Computed values

Compound, System, Theory, Remark, Cl-S separation at the saddle point (bond broken in the reaction) [Å], "Lower bound on ν‡, the imaginary frequency at the saddle point [cm⁻¹]"
bare zinc-blende ZnS(110), "etch step SOCl2(g) → Cl (on 1 Zn) + SOCl (on 1 S) (SOCl2 breaking its S-Cl bond), 1.22 nm² cell", r²SCAN+rVV10, the saddle may be that of another motion, 2.93, 53